Calculated properties

[HSE06] ScInO3 (#194), neutral Sc_i defect, supercell of 30 atoms (remark: doubtful): net spin moment of the cell = 0.496 μB, largest spin moment on one atom = 0.081 μB
[r2SCAN] titanite (TiCaSiO5) (#15), neutral V_Ca defect, supercell of 32 atoms: net spin moment of the cell = 2 μB, largest spin moment on one atom = 0.506 μB
[PBEsol] GeSi2N4 (#11), Al_Ge defect, 1 out of 4 (remark: doubtful): net spin moment of the cell = 0.282 μB, largest spin moment on one atom = 0.106 μB
[r²SCAN+rVV10] WTiBi2O8 (#5), neutral V_Bi defect (site 1 of 2), supercell of 24 atoms: net spin moment of the cell = 1 μB, largest spin moment on one atom = 0.463 μB
[LDA] MnMg3Te4 (#115), neutral V_Te defect (next to 4 Mg), supercell of 32 atoms: net spin moment of the cell = 0.000 μB, largest spin moment on one atom = 4.447 μB
[r2SCAN] ordered KBr0.5Cl0.5 (#123), neutral Li_i defect, supercell of 32 atoms (remark: doubtful): net spin moment of the cell = 0.001 μB, largest spin moment on one atom = 0.000 μB
[SCAN] Mn2Na14O9 (#147), neutral V_Na defect (site 3 of 3), supercell of 25 atoms: net spin moment of the cell = 9 μB, largest spin moment on one atom = 4.322 μB
[LDA] Al2YN3 (#36), Zn_Al defect, doped with 25% zinc: net spin moment of the cell = 0.937 μB, largest spin moment on one atom = 0.263 μB
[PBEsol] ordered In0.75Ga0.25P (#215), neutral In_P defect, supercell of 32 atoms (remark: doubtful): net spin moment of the cell = 0.125 μB, largest spin moment on one atom = 0.009 μB
[RPBE+D3] ordered In1.5Al0.5O3 (#146), neutral V_Al defect, supercell of 40 atoms: net spin moment of the cell = 3 μB, largest spin moment on one atom = 0.292 μB
[PBE+D3(BJ)] BiSb3Se2Te4 (#8), neutral Sb_Se defect (6-fold site), supercell of 30 atoms (remark: doubtful): net spin moment of the cell = 0.322 μB, largest spin moment on one atom = 0.026 μB
[r²SCAN+D3(BJ)-ATM] PaCl5 (#15), neutral V_Cl defect (site 1 of 3), supercell of 36 atoms: net spin moment of the cell = 1 μB, largest spin moment on one atom = 0.249 μB
[LDA] InGa4AlP6 (P3m1), neutral Ga vacancy (site 2 of 4), 36-atom cell (remark: doubtful: the moment doesn't fit the electron count, so bands are partly filled on this k-mesh): net spin moment of the cell = 0.893 μB, largest spin moment on one atom = 0.190 μB
[PBE] ordered AlP0.75As0.25 (#38), neutral V_P defect (site 1 of 2), supercell of 32 atoms (remark: doubtful): net spin moment of the cell = 0.330 μB, largest spin moment on one atom = 0.026 μB
[r2SCAN] ordered GaP0.5As0.5 (#156), neutral V_P defect, supercell of 36 atoms (remark: doubtful): net spin moment of the cell = 0.452 μB, largest spin moment on one atom = 0.038 μB
[PBEsol] Al3In2ScN6 (#157), neutral V_In defect, supercell of 36 atoms: net spin moment of the cell = 3 μB
[PBEsol] LaCsNF (#160), C_N defect, 1 out of 7: net spin moment of the cell = 1 μB, largest spin moment on one atom = 0.580 μB
[r²SCAN+rVV10] ZnBeSe2 (#122), In_Zn defect, 1 out of 8 (remark: doubtful): net spin moment of the cell = 0.111 μB, largest spin moment on one atom = 0.031 μB
[HSE06] Sn2S3Se (R-3m), Bi substituting for Se, 1 in 4 (remark: doubtful): net spin moment of the cell = 1 μB
[LDA] BiNa3Se4 (#217), neutral V_Bi defect, supercell of 32 atoms (remark: doubtful): net spin moment of the cell = 0.000 μB, largest spin moment on one atom = 0.000 μB
[r²SCAN+D3(BJ)] Hf2SnSe6 (P-3m1), As substituting for Se (site 1 of 3), 1 in 24 (remark: doubtful): net spin moment of the cell = 0.343 μB, largest spin moment on one atom = 0.059 μB
[PBE0] 2H-MoSe2 (P63/mmc), neutral Mo-on-Se antisite, 24-atom cell: net spin moment of the cell = 2 μB, largest spin moment on one atom = 2.171 μB
[HSE06] ordered CdS0.875Se0.125 (#65), P_S defect (site 2 of 3), doped with 7.14% phosphorus (remark: doubtful): net spin moment of the cell = 0.003 μB, largest spin moment on one atom = 0.001 μB
[LDA] ordered Mg0.6Zn0.4O (#12), neutral V_Mg defect (site 2 of 2), supercell of 30 atoms (remark: doubtful: the moment doesn't fit the electron count, so bands are partly filled on this k-mesh): net spin moment of the cell = 0.769 μB, largest spin moment on one atom = 0.060 μB
[PBE+D3(BJ)] ordered MoS1.5Se0.5 (#164), I_Se defect, 1 out of 6 (remark: doubtful): net spin moment of the cell = 0.278 μB, largest spin moment on one atom = 0.056 μB
[HSE06+D3(BJ)] CdZn3O4 (P3m1), Ga substituting for Zn (site 3 of 3), under +0.75% of biaxial strain in the (0001) plane, 16.7% Ga (remark: doubtful: differences from other cells or methods may come from unequal k-meshes, smearings or other settings): net spin moment of the cell = 0.280 μB, largest spin moment on one atom = 0.056 μB
[LDA] ScCuSTe (Pmm2), Ti substituting for Sc, 1 in 8 (remark: doubtful: the moment doesn't fit the electron count, so bands are partly filled on this k-mesh): net spin moment of the cell = 0.797 μB, largest spin moment on one atom = 0.687 μB
[PBEsol] CrF3 (R-3c), Fe substituting for Cr, 1 in 8 (remark: doubtful: the moment doesn't fit the electron count, so bands are partly filled on this k-mesh): net spin moment of the cell = 25.71 μB, largest spin moment on one atom = 4.067 μB
[SCAN] ordered W0.75Mo0.25S1.75Se0.25 (#156), neutral V_W defect (site 3 of 3), supercell of 48 atoms (remark: doubtful): net spin moment of the cell = 0.085 μB
[r²SCAN+rVV10] PaYO4 (#141), neutral Li_i defect, supercell of 24 atoms (remark: doubtful): net spin moment of the cell = 0.989 μB
[r2SCAN] beta-Si3N4 (#176), neutral V_N defect (site 2 of 2), supercell of 28 atoms (remark: doubtful): net spin moment of the cell = 0.499 μB, largest spin moment on one atom = 0.079 μB
[PBE] ZnBeO2 (#156), In_Zn defect (site 2 of 3), doped with 11.1% indium (remark: doubtful): net spin moment of the cell = 0.124 μB, largest spin moment on one atom = 0.010 μB